Simulation summary

epsilon-Ti2N in P42/mnm, Hf substituting for Ti, 25% Hf / PBEsol / electronic density of states near the Fermi level (within about 0.4 eV): 0.499 states/eV per atom